First-principles data

PBEsol+DMFT run on NiTa2O6 (P42/mnm), Cu substituting for Ni, 1 in 4 finished: largest lasting moment of a d shell in the paramagnet = 1.856 μB, largest instantaneous moment of a d shell = 1.899 μB